Computed values

Formula	Symmetry	Functional	Result
AgZn₂InTe₄	I4̄2m, no. 121	a photodiode's simulation (drift-diffusion, with HSE06's gap and carriers and r2SCAN's spectrum)	photodiode 3 dB bandwidth 10.17 GHz; bandwidth-efficiency product 5.77 GHz; saturation current density J_sat 1657.3 A/cm²; quantum efficiency at a wavelength of 980 nm 57 %
YAlN2	Pna21	a photodiode's simulation (drift-diffusion, with HSE06's gap and AMSET on r2SCAN's bands)	photodiode 3 dB bandwidth 3.59 GHz; bandwidth-efficiency product 3.59 GHz; saturation current density J_sat 292.5 A/cm²; quantum efficiency at a wavelength of 248 nm 100 %